At the r2SCAN+D3(BJ) level, an isolated sheet of Bi₃SbTe₆ in Pm, no. 6 (number of layers: 1) shows an ionization potential of 5.4 eV. According to GGA-PBE, TiSiO₄ in C2, no. 5 (+0.5% in-plane biaxial strain, (110)-oriented (pseudocubic {100})) has an a-axis length of 7.891 Å, a length of lattice vector b of 7.991 Å and a c-axis lattice parameter of 5.615 Å. According to GGA-PBEsol, Ru₅Pt(010) surface in Pmmn, no. 59 (12.9 Å thick layer) has a work function φ of 5.3 eV. According to GGA-PBEsol, RuMo₂IrSi₈ in Cmmm, no. 65 has an average distance from Ir to its 8 nearest neighbors of 2.464 Å. At the GGA-PBE level, the (001) surface of ZrTiSiGe in P21/m (13.6 Å film) shows a DOS near EF (about ±0.2 eV) of 0.701 states/eV per atom. At the r2SCAN+D3(BJ) level, a sheet of Sn2S3Se in Cm (2 layers) (remark: doubtful) shows an ionization potential of 6.4 eV. At the GGA-PBEsol level, a neutral P-on-Al antisite defect (P_Al) in 2H-AlP (36-site supercell, μ_P at the P-rich limit) shows a defect formation energy of 1.6 eV. According to GGA-PBE, a thin (100)-oriented layer of Fe₃C (~8 Å thick, outermost Fe replaced by Os) has a work function φ of 5.2 eV. At the r2SCAN+rVV10 level, an isolated sheet of Sn₃S₂Se₄ in R3, no. 146 (number of layers: 1) (remark: doubtful) shows an ionization potential of 6.6 eV. According to GGA-PBE, Ta₃Nb₄VC₅N₃ in Cm, no. 8 (remark: doubtful: it includes the strain energy of another functional's geometry) has a ΔE_mix vs. Cm Ta₃Nb₄VN₈ and Cm Ta₃Nb₄VC₈ of -21.73 meV/atom. At the mBJ level, Bi replacing Ge (Bi_Ge) in GeSi₇ in Pm, no. 6 (1/4 substitution) shows a computed max. energy gap near EF of 0.682 eV and a computed HOMO-LUMO gap of 0.000 eV. When Ge (Fd-3m) is measured, the surface energy is 1.06 J/m² ({111} implied). According to PW91, the (0001) surface of hcp Ge in P63/mmc (7.5 Å film) (remark: doubtful: it includes the strain energy of another functional's geometry) has a surface formation energy of 0.5 J/m². According to GGA-PBE, a neutral Hf interstitial in Hf in Fm-3m (27-atom cell, from the pure elements) has a defect formation energy of 4.5 eV. At the GGA-PBE level, the (100) surface of orthorhombic ZnGeN2 in Pna21 (10.9 Å film) shows an EA of 4.0 eV. According to WC, HfSiS(100) surface in P4/nmm, no. 129 (8.8 Å thick layer) (remark: doubtful: it includes the strain energy of another functional's geometry) has a surface formation energy of 1.9 J/m². At the r²SCAN level, Cs replacing Sr (Cs_Sr) in SrAu₅ in P6/mmm, no. 191 (25% Cs substitution) shows a DOS near EF (about ±0.4 eV) of 0.334 states/eV per atom.